DFT results

Formula	Case	Theory	Remark	Result
amorphous InGaZnO<sub>4</sub> with a low mass density of 4.75 g cm⁻³	Zn atom (bonded to 5 O; to 4 O without the defect; 3.17 Å from the defect) at interstitial H (charge -1; as a hydroxyl; nearest metals Ga at 2.4 Å, Ga at 2.5 Å, Zn at 2.5 Å, Zn at 3.2 Å and In at 3.4 Å)	HSE06 on r2SCAN geometries	such values missed their lab check; a learned potential made the glass; metals trap two of the electrons, and in HSE06 such forms are almost never as stable as charge +1; includes a lasting rearrangement of the glass	⁶⁷Zn quadrupole coupling C_Q (eQV_zz/h) 25.1 MHz
amorphous In-Zn oxide (In:Zn = 1:3)	Zn atom (bonded to 4 O; 2.58 Å from the defect) at an O vacancy (charge +2; the missing O was bonded to 2 In and 2 Zn; nearest metals In at 2.1 Å, Zn at 2.6 Å, Zn at 2.6 Å, In at 2.7 Å and Zn at 3.2 Å)	HSE06 on r2SCAN geometries	such values missed their lab check; a learned potential made the glass; includes a lasting rearrangement of the glass	⁶⁷Zn quadrupole coupling C_Q (eQV_zz/h) -22.6 MHz
a-In–Ga–Zn–O with cation ratio In:Ga:Zn = 1:1:4	Zn atom (bonded to 4 O at 1.96 to 2.05 Å) (the higher in coupling of 2 such), pristine structure from quench run 4	r2SCAN meta-GGA	such values missed their lab check; a learned potential made the glass	⁶⁷Zn quadrupole coupling C_Q (eQV_zz/h) 24.8 MHz; electric field gradient asymmetry parameter 0.45
non-crystalline In-Zn oxide of metal composition In:Zn = 1:5	Zn atom (with a share of the trapped electrons; neighbours O at 2.04, 2.05 and 2.08 Å; nearest metal Zn at 2.70 Å; 1.51 Å from the defect) at an O vacancy (charge 0; the missing O was bonded to 4 Zn; nearest metals Zn at 1.5 Å, Zn at 1.8 Å, Zn at 2.0 Å, Zn at 2.4 Å and Zn at 3.2 Å)	r2SCAN meta-GGA	such values missed their lab check; a learned potential made the glass; the sign means little, as η is near 1	⁶⁷Zn quadrupole coupling C_Q (eQV_zz/h) -11.2 MHz; electric field gradient asymmetry parameter 0.85
amorphous In-Zn oxide (In:Zn = 1:2)	Zn atom (bonded to 4 O; 3.52 Å from the defect) at interstitial H (charge -1; as a hydroxyl; nearest metals Zn at 2.4 Å, Zn at 2.5 Å, In at 2.6 Å, In at 2.6 Å and In at 2.8 Å)	LAK on r2SCAN geometries	such values missed their lab check; a learned potential made the glass; it may ionize in a larger cell; metals trap two of the electrons, and in HSE06 such forms are almost never as stable as charge +1; includes a lasting rearrangement of the glass	⁶⁷Zn quadrupole coupling C_Q (eQV_zz/h) 14.1 MHz
amorphous In-Ga-Zn oxide (In:Ga:Zn = 3:1:2)	Zn atom (bonded to 3 O and 1 H; to 4 O without the defect; 1.72 Å from the defect) at an O vacancy holding one H (charge +1; as H on metal; the missing O was bonded to 1 In, 1 Ga and 2 Zn; nearest metals Zn at 2.0 Å, Zn at 2.0 Å, In at 2.5 Å, Ga at 2.9 Å and Ga at 3.2 Å)	LAK on r2SCAN geometries	such values missed their lab check; a learned potential made the glass	⁶⁷Zn quadrupole coupling C_Q (eQV_zz/h) -17.4 MHz
non-crystalline Ga-Zn oxide of metal composition Ga:Zn = 1:2	Zn atom (bonded to 4 O; 3.25 Å from the defect) at interstitial H (charge -1; as a hydroxyl; nearest metals Zn at 2.5 Å, Zn at 2.7 Å, Zn at 2.8 Å, Ga at 2.9 Å and Ga at 3.0 Å)	r2SCAN meta-GGA	such values missed their lab check; a learned potential made the glass; it may ionize in a larger cell; metals trap two of the electrons, and in HSE06 such forms are almost never as stable as charge +1	⁶⁷Zn quadrupole coupling C_Q (eQV_zz/h) -21.0 MHz; electric field gradient asymmetry parameter 0.88
a-In–Ga–Zn–O with cation ratio In:Ga:Zn = 2:1:2	Zn atom (bonded to 6 O at 2.00 to 2.49 Å), pristine structure from quench run 3	LAK on r2SCAN geometries	such values missed their lab check; a learned potential made the glass	⁶⁷Zn quadrupole coupling C_Q (eQV_zz/h) 14.3 MHz